Calculated properties

r²SCAN-D4/SMD//B3LYP-D4 run on aqueous Ge(OGeH3)(OH)2-OGeH3 + H3PO4 reaction (Ge–O cleavage, GeO2 cluster model), 1 M etchant, 3 more waters treated explicitly, associative channel (remark: this method missed its lab check) finished: ΔG‡ at 25 °C (maximum rise in G from the reactants or any prior minimum) = 27.3 kJ mol⁻¹, log10 of the Eyring rate constant per bond (s⁻¹) at 25 °C and 1 M etchant = 8.0
PBE0-D3(BJ)/SMD//B3LYP-D4 run on NH3-assisted hydrolysis of the Si–N bond in the silicon nitride cluster model Si(OH)2F-NHSiH3 in aqueous solution, 1 M etchant, 3 more waters treated explicitly, associative channel (remark: this method missed its lab check; ωB97M-V's Si-N barriers are far below those from measured etch rates) finished: ΔG‡ at 25 °C (maximum rise in G from the reactants or any prior minimum) = 39.6 kJ mol⁻¹, log10 of the Eyring rate constant per bond (s⁻¹) at 25 °C and 1 M etchant = 5.9